MoS2 monolayer on a Cu(111) electrode was studied in r²SCAN+rVV10, where its unrelaxed work of separation W_sep equals 1.03 J m-2, its monolayer–substrate separation equals 2.31 angstrom, its work function Φ of the contact equals 4.92 eV and its vacuum level shift on adding the 2D layer equals -0.204 eV. Within r²SCAN+rVV10, monolayer MoSe2 on TaSe2 is found to have an unrelaxed work of separation W_sep of 0.311 J m-2, a monolayer–substrate separation of 3.42 angstrom, a work function Φ of the contact of 5.61 eV and a vacuum level shift on adding the 2D layer of -0.205 eV.